Computed values

According to DFT-HSE06, C40H28N2NiO6 (P-1) has a calculated band gap of 2.1 eV.
At the DFT-HSE06 level, Si3C (P-4m2) shows a calculated band gap of 0.0 eV.
According to DFT-HSE06, Tl2NpCl6 (P21/c) has a calculated band gap of 3.3 eV.
According to DFT-r2SCAN, BaNiCuGe2 (I-4m2) has a calculated band gap of 0.0 eV.
At the DFT-HSE06 level, C7H6ClNO4S (P-1) shows a calculated band gap of 3.8 eV.
At the DFT-HSE06 level, YAu9Zn3 (C2/m) shows a calculated band gap of 0.0 eV.
At the DFT-r2SCAN level, μ-phase Ta7Fe6 shows a calculated band gap of 0.0 eV.
According to DFT-HSE06, CaZrAs2 (R3m) has a calculated band gap of 0.0 eV.